{"compound": "ordered TiSe₀.₅Te₁.₅", "space_group": "P2₁/m, No. 11", "method": "PET-OMAD-S (machine-learned potential)", "remark": "doubtful: it includes the strain energy of another functional's geometry", "formation energy from the elements [eV atom⁻¹]": -0.81}
{"compound": "CuIn₂AsS₂", "space_group": "I4̄m2, No. 119", "method": "LAK", "remark": "doubtful: it includes the strain energy of another functional's geometry", "formation energy from the elements [eV atom⁻¹]": -0.61}
{"compound": "gold antimonide (AuSb)", "system": "free-standing 2D crystal", "method": "PBE+D3(BJ)", "remark": "doubtful: it includes the strain energy of another functional's geometry", "formation energy from the elements [eV atom⁻¹]": 0.56}
{"compound": "Hf2ZrSSe5", "space_group": "P3m1", "method": "r2SCAN", "remark": "doubtful: it includes the strain energy of another functional's geometry", "formation energy from the elements [eV atom⁻¹]": -1.60}
{"compound": "niobium tantalum silicide (NbTaSi)", "space_group": "Ima2, No. 46", "method": "r2SCAN", "formation energy from the elements [eV atom⁻¹]": -0.62}
{"compound": "chromium titanium nitride (CrTiN₂)", "space_group": "P4/mmm, No. 123", "method": "SevenNet-l3i5 (machine-learned potential)", "formation energy from the elements [eV atom⁻¹]": -1.09}
{"compound": "PdPtSbBi", "space_group": "P3m1, No. 156", "method": "LDA", "remark": "doubtful: it includes the strain energy of another functional's geometry", "formation energy from the elements [eV atom⁻¹]": -0.36}
{"compound": "yttrium scandium aluminum oxide (YScAl₂O₆)", "space_group": "P2₁/c, No. 14", "method": "revTPSS", "remark": "doubtful: it includes the strain energy of another functional's geometry", "formation energy from the elements [eV atom⁻¹]": -3.12}
{"compound": "ordered Sn₀.₂₅Si₁.₇₅GeC", "space_group": "P3m1, No. 156", "method": "PET-OMAD-S (machine-learned potential)", "formation energy from the elements [eV atom⁻¹]": 0.24}
{"compound": "GeSb₂S₄", "space_group": "R3m, No. 160", "method": "rVV10", "formation energy from the elements [eV atom⁻¹]": -0.35}
{"compound": "theta-Ni2Si", "space_group": "P63/mmc", "method": "PBEsol", "formation energy from the elements [eV atom⁻¹]": -0.59, "observed": "Ni2Si (Pnma): formation enthalpy = -33.6 kcal/mol (298 K)"}
{"compound": "manganese nickel fluoride (MnNiF₄)", "space_group": "P4/nbm, No. 125", "method": "PBEsol", "formation energy from the elements [eV atom⁻¹]": -1.81}
{"compound": "lead zirconium titanium oxide (Pb₃ZrTi₂O₉)", "space_group": "Pm, No. 6", "method": "r2SCAN", "remark": "doubtful: it includes the strain energy of another functional's geometry", "formation energy from the elements [eV atom⁻¹]": -2.63}
{"compound": "Pb₃SeO₆", "space_group": "P2₁/m, No. 11", "method": "LDA", "remark": "doubtful: it includes the strain energy of another functional's geometry", "formation energy from the elements [eV atom⁻¹]": -1.24}
{"compound": "RbPbBr₂I", "space_group": "P4/mmm, No. 123", "method": "PET-OMAD-S (machine-learned potential)", "formation energy from the elements [eV atom⁻¹]": -1.23}
{"compound": "B4AlNP4", "space_group": "R3m", "method": "PBEsol+D3(BJ)", "remark": "doubtful: it includes the strain energy of another functional's geometry", "formation energy from the elements [eV atom⁻¹]": -0.60}
{"compound": "titanium niobium nitride (Ti₂NbN₃)", "space_group": "Pmmm, No. 47", "method": "PET-MAD-S 1.6 (machine-learned potential)", "formation energy from the elements [eV atom⁻¹]": -1.71}
{"compound": "FeNi3CuAl3", "space_group": "P4mm", "method": "LDA", "formation energy from the elements [eV atom⁻¹]": -0.48}
{"compound": "ordered In₀.₅Ga₀.₂₅Al₀.₂₅N", "space_group": "Cm, No. 8", "method": "vdW-DF2", "remark": "doubtful: it includes the strain energy of another functional's geometry", "formation energy from the elements [eV atom⁻¹]": -0.49}
{"compound": "WSiC2", "space_group": "R3m", "method": "PBEsol", "formation energy from the elements [eV atom⁻¹]": 0.30}
{"compound": "PbZn5S6", "space_group": "P3m1", "method": "PBEsol", "formation energy from the elements [eV atom⁻¹]": -0.70}
{"compound": "W₂HfS₄Se₂", "space_group": "Cm, No. 8", "method": "PET-OMat-S (machine-learned potential)", "remark": "doubtful: it includes the strain energy of another functional's geometry", "formation energy from the elements [eV atom⁻¹]": -0.84}
{"compound": "intermetallic SrSnBi₂", "space_group": "I4/mmm, No. 139", "method": "PBE", "formation energy from the elements [eV atom⁻¹]": -0.37}
{"compound": "Ta3Al3C5", "space_group": "P63/mmc", "method": "PET-OMat-S (machine-learned potential)", "formation energy from the elements [eV atom⁻¹]": -0.33}